Simulation summary

crystal, space group, case, functional, remark, result
Li2AcAlTeSe2S, "P1, #1", -, mBJ, -, orientationally averaged effective hole mass (harmonic average) 0.779 mₑ
AgNa2BiBr6, R3, -, r2SCAN+D3(BJ)-ATM, -, orientationally averaged effective hole mass (harmonic average) 0.876 mₑ
lanthanum yttrium aluminum oxide La2YAlO6, "R-3, #148", -, mTASK, -, orientationally averaged effective hole mass (harmonic average) 1.416 mₑ
SnSi4Ge5, "Imm2, #44", -, vdW-DF3-opt1, doubtful: the gap is so narrow that the bands may be inverted, orientationally averaged effective hole mass (harmonic average) 0.104 mₑ
TiGeO4, "I-4m2, #119", "+2.4% equibiaxial strain in (001), other strain components zero", rev-vdW-DF2, doubtful, orientationally averaged effective hole mass (harmonic average) 2.476 mₑ
hafnium tin sulfide Hf2SnS6, "C2/m, #12", -, rVV10, -, orientationally averaged effective hole mass (harmonic average) 0.641 mₑ; polycrystalline shear modulus in the Voigt-Reuss-Hill approximation 21.57 GPa; Hill Young's modulus E_H 54.17 GPa; maximum zone-centre vibrational frequency of the computational cell 319.5 cm⁻¹; Poisson's ratio (Voigt–Reuss–Hill average) 0.256
LaTlS2, R-3m, -, WC, -, orientationally averaged effective hole mass (harmonic average) 0.424 mₑ
Sr2TeH2, "I4/mmm, #139", -, LDA (VWN), -, orientationally averaged effective hole mass (harmonic average) 0.620 mₑ
Li2GeI4, "C2/m, #12", -, PBEsol, doubtful, orientationally averaged effective hole mass (harmonic average) 0.920 mₑ
Al3AsSb2, "I-4m2, #119", -, r2SCAN, -, orientationally averaged effective hole mass (harmonic average) 0.218 mₑ
mercury cadmium zinc telluride HgCd3ZnTe5, "R3m, #160", -, SOGGA, doubtful: the gap is so narrow that the bands may be inverted, orientationally averaged effective hole mass (harmonic average) 0.080 mₑ
lithium yttrium aluminum oxide Li2YAlO4, "I-42m, #121", -, mBJ, -, orientationally averaged effective hole mass (harmonic average) 2.485 mₑ
Sn3GeS6Se2, "P3m1, #156", -, r2SCAN+rVV10, -, orientationally averaged effective hole mass (harmonic average) 0.524 mₑ
Sc4GeO8, "C2/m, #12", -, r2SCAN+D3(BJ), doubtful, orientationally averaged effective hole mass (harmonic average) 6.701 mₑ
AgIn4AlSe8, P-42m, -, LDA, doubtful: the gap is so narrow that the bands may be inverted, orientationally averaged effective hole mass (harmonic average) 0.881 mₑ
strontium magnesium copper arsenide Sr3Mg2Cu2As4, "P-3m1, #164", -, r2SCAN, -, orientationally averaged effective hole mass (harmonic average) 0.157 mₑ